DFT results

Within r2SCAN meta-GGA, Sr₃Au₄Zn₄ (Immm) is found to have a states at the Fermi level per eV per atom of its element (Sr 4d) of 0.61, a states at the Fermi level per eV per atom of its element (Au 5d) of 0.054 and a states at the Fermi level per eV per atom of its element (Zn 3d) of 0.006. U₂Co₆Al₁₉ (C2/m) was studied in r2SCAN meta-GGA, where its states at the Fermi level per eV per atom of its element (U 6d) equals 0.26, its states at the Fermi level per eV per atom of its element (U 5f) equals 1.22, its states at the Fermi level per eV per atom of its element (Co 3d) equals 0.34 and its states at the Fermi level per eV per atom of its element (Al 3p) equals 0.13. ScPd₆Zn (P4/mmm) was studied in r2SCAN meta-GGA, where its states at the Fermi level per eV per atom of its element (Sc 3d) equals 0.35, its states at the Fermi level per eV per atom of its element (Pd 4d) equals 0.79 and its states at the Fermi level per eV per atom of its element (Zn 3d) equals 0.012. MgCuAl (Imma) was studied in r2SCAN meta-GGA, where its states at the Fermi level per eV per atom of its element (Cu 3d) equals 0.050 and its states at the Fermi level per eV per atom of its element (Al 3p) equals 0.25. Within r2SCAN meta-GGA, NbW2Mo (Fm-3m) is found to have a states at the Fermi level per eV per atom of its element (Nb 4d) of 0.28, a states at the Fermi level per eV per atom of its element (W 5d) of 0.35 and a states at the Fermi level per eV per atom of its element (Mo 4d) of 0.38. BaRh₆B₄ (P6/mmm) was studied in r2SCAN meta-GGA, where its states at the Fermi level per eV per atom of its element (Ba 5d) equals 0.063, its states at the Fermi level per eV per atom of its element (Rh 4d) equals 0.32 and its states at the Fermi level per eV per atom of its element (B 2p) equals 0.16. Y₄PNS₂ (P2/m) was studied in r2SCAN meta-GGA, where its states at the Fermi level per eV per atom of its element (Y 4d) equals 0.48, its states at the Fermi level per eV per atom of its element (P 3p) equals 0.074, its states at the Fermi level per eV per atom of its element (N 2p) equals 0.054 and its states at the Fermi level per eV per atom of its element (S 3p) equals 0.067. Cu₆GaSn (Pmm2) was studied in r2SCAN meta-GGA, where its states at the Fermi level per eV per atom of its element (Cu 3d) equals 0.10, its states at the Fermi level per eV per atom of its element (Ga 4s) equals 0.084, its states at the Fermi level per eV per atom of its element (Ga 4p) equals 0.44, its states at the Fermi level per eV per atom of its element (Sn 5s) equals 0.082 and its states at the Fermi level per eV per atom of its element (Sn 5p) equals 0.43. Within r2SCAN meta-GGA, Y₂Mn₂Ge₂C (C2/m) is found to have a states at the Fermi level per eV per atom of its element (Y 4d) of 0.39, a states at the Fermi level per eV per atom of its element (Mn 3d) of 0.63, a states at the Fermi level per eV per atom of its element (Ge 4s) of 0.015, a states at the Fermi level per eV per atom of its element (Ge 4p) of 0.26 and a states at the Fermi level per eV per atom of its element (C 2p) of 0.092. Sr₂Ag₂RuO₆ (C2/m) was studied in r2SCAN meta-GGA, where its states at the Fermi level per eV per atom of its element (Ag 4d) equals 0.15, its states at the Fermi level per eV per atom of its element (Sr 4d) equals 0.082, its states at the Fermi level per eV per atom of its element (Ru 4d) equals 1.83 and its states at the Fermi level per eV per atom of its element (O 2p) equals 0.42. Within r2SCAN meta-GGA, Ca₄LaPd₅ (P4/mmm) is found to have a states at the Fermi level per eV per atom of its element (Ca 3d) of 0.23, a states at the Fermi level per eV per atom of its element (La 5d) of 0.54, a states at the Fermi level per eV per atom of its element (La 4f) of 0.066 and a states at the Fermi level per eV per atom of its element (Pd 4d) of 0.11. Within r2SCAN meta-GGA, La₃IrGa₃ (C2/m) is found to have a states at the Fermi level per eV per atom of its element (La 5d) of 0.82, a states at the Fermi level per eV per atom of its element (La 4f) of 0.098, a states at the Fermi level per eV per atom of its element (Ir 5d) of 0.48, a states at the Fermi level per eV per atom of its element (Ga 4s) of 0.030 and a states at the Fermi level per eV per atom of its element (Ga 4p) of 0.60. SrNi₅P₂ (Immm) was studied in r2SCAN meta-GGA, where its states at the Fermi level per eV per atom of its element (Sr 4d) equals 0.28, its states at the Fermi level per eV per atom of its element (Ni 3d) equals 0.74 and its states at the Fermi level per eV per atom of its element (P 3p) equals 0.42. Within r2SCAN meta-GGA, YCoSn2 (P-1) is found to have a states at the Fermi level per eV per atom of its element (Y 4d) of 0.30, a states at the Fermi level per eV per atom of its element (Co 3d) of 0.45, a states at the Fermi level per eV per atom of its element (Sn 5s) of 0.016 and a states at the Fermi level per eV per atom of its element (Sn 5p) of 0.17. Within r2SCAN meta-GGA, LaAg₂Al₂ (P4/nmm) is found to have a states at the Fermi level per eV per atom of its element (La 5d) of 1.22, a states at the Fermi level per eV per atom of its element (La 4f) of 0.088, a states at the Fermi level per eV per atom of its element (Ag 4d) of 0.086 and a states at the Fermi level per eV per atom of its element (Al 3p) of 0.62. Zr₂GaP (P2₁/m) was studied in r2SCAN meta-GGA, where its states at the Fermi level per eV per atom of its element (Zr 4d) equals 0.45, its states at the Fermi level per eV per atom of its element (Ga 4s) equals 0.013, its states at the Fermi level per eV per atom of its element (Ga 4p) equals 0.11 and its states at the Fermi level per eV per atom of its element (P 3p) equals 0.063. Within r2SCAN meta-GGA, Sc₄Rh₁₂P (Im3̄m) is found to have a states at the Fermi level per eV per atom of its element (Sc 3d) of 0.49, a states at the Fermi level per eV per atom of its element (Rh 4d) of 0.91 and a states at the Fermi level per eV per atom of its element (P 3p) of 0.15. Within r2SCAN meta-GGA, Ca₂Ag₅Al₅ (Amm2) is found to have a states at the Fermi level per eV per atom of its element (Ca 3d) of 0.35, a states at the Fermi level per eV per atom of its element (Ag 4d) of 0.039 and a states at the Fermi level per eV per atom of its element (Al 3p) of 0.28. Cs₅Tl₉ (P6̄2m) was studied in r2SCAN meta-GGA, where its states at the Fermi level per eV per atom of its element (Tl 6s) equals 0.061 and its states at the Fermi level per eV per atom of its element (Tl 6p) equals 0.55. Within r2SCAN meta-GGA, Nb₂Rh₆B (Fm3̄m) is found to have a states at the Fermi level per eV per atom of its element (Nb 4d) of 0.24, a states at the Fermi level per eV per atom of its element (Rh 4d) of 0.70 and a states at the Fermi level per eV per atom of its element (B 2p) of 0.060. TaNi₇As₂ (I4/mmm) was studied in r2SCAN meta-GGA, where its states at the Fermi level per eV per atom of its element (Ta 5d) equals 0.85, its states at the Fermi level per eV per atom of its element (Ni 3d) equals 0.44, its states at the Fermi level per eV per atom of its element (As 4s) equals 0.038 and its states at the Fermi level per eV per atom of its element (As 4p) equals 0.35. Within r2SCAN meta-GGA, ScHfGa₆ (P4/mmm) is found to have a states at the Fermi level per eV per atom of its element (Sc 3d) of 0.36, a states at the Fermi level per eV per atom of its element (Hf 5d) of 0.36, a states at the Fermi level per eV per atom of its element (Ga 4s) of 0.071 and a states at the Fermi level per eV per atom of its element (Ga 4p) of 0.15. BaHgIn₃ (I4mm) was studied in r2SCAN meta-GGA, where its states at the Fermi level per eV per atom of its element (Ba 5d) equals 0.39, its states at the Fermi level per eV per atom of its element (Hg 5d) equals 0.022, its states at the Fermi level per eV per atom of its element (In 5s) equals 0.067 and its states at the Fermi level per eV per atom of its element (In 5p) equals 0.36. Within r2SCAN+rVV10, Ag₄Bi₃GeTe₈ (R3̄m) is found to have a states at the Fermi level per eV per atom of its element (Te 5p) of 0.35.